DFT results

TASK on r²SCAN geometries gives heavily nitrogen-doped Si₃Ge (P-4m2) with 4.17% silicon-site substitution (1.5×10²¹ cm⁻³) (ordered alloy, periodic array of neutral dopants, site beside 4 Si, at the undoped r2SCAN lattice, site symmetry m, no spin-orbit coupling) (remark: not checked against measurements; another form is close in energy, and other methods may prefer it) an atom-projected weight of N at the conduction band edge E_C of 0.1 % and a minority-minus-majority spin splitting of the conduction band minimum (CBM) of 0.040 eV. HSE06 on r²SCAN geometries predicts that SiGe (F-43m) with N on 3.7% of the Ge sites (8.7×10²⁰ cm⁻³) (ordered alloy, periodic array of neutral dopants, at the undoped r2SCAN lattice, site symmetry 3m, no spin-orbit coupling) (remark: not checked against measurements; another form is close in energy, and other methods may prefer it) has an atom-projected weight of N at the conduction band edge E_C of 2.6 % and a minority-minus-majority spin splitting of the conduction band minimum (CBM) of 0.124 eV.